First-principles data

ωB97M-V//ωB97X-D3(BJ) predicts that gaseous AsH(iPr) (name: hydrido(isopropyl)arsenic) (remark: not checked against measurements) has a vertical ionization energy of 8.30 eV, an adiabatic ionization energy (the cation is rearranged) of 7.72 eV, a vertical electron affinity of 0.94 eV, an adiabatic electron affinity of 1.03 eV and an anion vertical detachment energy of 1.03 eV.
LAK on r2SCAN geometries predicts that a Ga atom (neighbours O at 1.82, 1.87 and 1.89 Å; nearest metal Ga at 2.97 Å; 1.66 Å from the defect) with the most spin in its sphere at an O vacancy (charge +1; the missing O was bonded to 3 Ga and 1 Zn; nearest metals Ga at 1.7 Å, Ga at 2.0 Å, Ga at 2.4 Å, Zn at 2.6 Å and Ga at 3.6 Å) in amorphous In-Ga-Zn-O (In:Ga:Zn = 1:4:1) (remark: a learned potential made the glass; this form is never the stable one in HSE06) has a net s spin on the atom (in its PAW sphere) of 0.093 electrons, a net p spin on the atom (in its PAW sphere) of 0.100 electrons and a net d spin on the atom (in its PAW sphere) of 0.010 electrons.
r2SCAN-D4//rev-vdW-DF2 predicts that solid C3H6Cl6Si3 (SMILES Cl[Si]1(Cl)C[Si](Cl)(Cl)C[Si](Cl)(Cl)C1) (P-1 phase, molecular solid, 2 formula units in each primitive cell) (remark: the same calculation in rev-vdW-DF2 missed its lab check on differences between like compounds; melting and decomposition are ignored) has a log10 of the vapor pressure in Pa (25 °C) of 0.7, a log10 of the vapor pressure in Pa (75 °C) of 2.9, a log10 of the vapor pressure in Pa (125 °C) of 4.4, a log10 of the vapor pressure in Pa (175 °C) of 5.7 and a sublimation temperature at a vapor pressure of 1 Torr of 329 K.
PBEsol (partly with r2SCAN force constants) + T-matrix and Boltzmann transport gives a La dopant on a Zn site (La_{Zn}) in wurtzite zinc(II) oxide (space group P6_3mc, hexagonal) (direction-averaged, q = +1, n_def = 1e20 cm⁻³, carrier-phonon scattering not included) (remark: the same calculation in r2SCAN missed its lab check on dopants that give free carriers; the defect's scattering is probably a little low) a lattice thermal conductivity at 300 K (free paths limited by boundaries to 20 nm) of 8.42 W/(m K), a lattice thermal conductivity at 300 K (free paths limited by boundaries to 100 nm) of 14.0 W/(m K) and a lattice thermal conductivity at 300 K (free paths limited by boundaries to 1000 nm) of 19.4 W/(m K).
rev-vdW-DF2 gives Al(EtCp)Cl2 adsorbed on Al/Ir-terminated IrAl(110) (remark: this method missed its lab check on binding energies) a harmonic free energy of adsorption at 10 Pa (200 °C) of -1.66 eV, a harmonic free energy of adsorption at 10 Pa (300 °C) of -1.34 eV and a harmonic free energy of adsorption at 10 Pa (400 °C) of -1.03 eV.
r2SCAN+rVV10 predicts that the reaction Si-N + HF → Si-F + H-N of one molecule with one Si-N bond in hydrogenated amorphous silicon carbonitride (SiCN:H) with 39% H (modelled as Si36N22C28H54) (at one 1.77 Å bond picked for a low transition state, with the attacked Si bonded to 1 H and 3 N, and the leaving N to 1 H and 2 Si at angles of 114° and 126° to the bond, in the product) (remark: the glass is a bond-switching model) has a Bader charge of the attacked Si of 3.02 e, a Bader charge of the leaving N of -1.60 e, a Bader charge of the molecule's F of -0.88 e and a Bader charge of the transferred H of 0.43 e.
harmonic transition-state theory on r2SCAN+rVV10//rev-vdW-DF2 predicts that N(CH3)2* → CH3NCH2* + H* on Ru(0001) (remark: the same calculation in rev-vdW-DF2 missed its lab check on barriers) has a log10 of the forward rate constant in s⁻¹ (200 °C) of 9.4, a log10 of the forward rate constant in s⁻¹ (300 °C) of 10.0, a log10 of the forward rate constant in s⁻¹ (400 °C) of 10.5 and a log10 of the backward rate constant in s⁻¹ (300 °C, per site at unit coverages) of 6.0.
r2SCAN+rVV10 gives wurtzite AlN with 33.3% Sc on the cation sublattice ((0001) growth plane, +2% biaxial strain, disorder represented by a single quasi-random Al32Sc16N48 supercell) (remark: this method missed its lab check) an optical permittivity perpendicular to c of 5.02 and an optical permittivity along c of 5.30.